First-principles data

1. Sc2InGaO6 in P-3m1: r²SCAN hole eff. mass (directional harmonic avg.) 0.775 m₀
2. RbCaScN2 in P-4m2: r²SCAN (remark: doubtful) hole eff. mass (directional harmonic avg.) 3.568 m₀